DFT results

| Compound | Space group | Case | Method | Remark | Energy of substitution [eV] |
|---|---|---|---|---|---|
| Al$_3$ZnCa$_3$Ge$_2$ | P31m | Cu incorporated on the Ge sublattice, 1/6 substitution | OFR2 | doubtful: it includes the strain energy of another functional's geometry | 1.15 |